Computed values

- Zr5Ti4N10 in No. 36: DFT (r2SCAN) atomic volume 11.5 A^3/atom
- Bi2O3 (bismuth oxide) in No. 227, ion: Cu, by: interstitial, charge: 1, directions: 1: r2SCAN (on a learned potential's structures, which DFT didn't relax again where its forces were small, with any size correction from that potential's own relaxations) (remark: here with no correction for the supercell's size) migration barrier for interstitial Cu⁺ along the easiest path 1.46 eV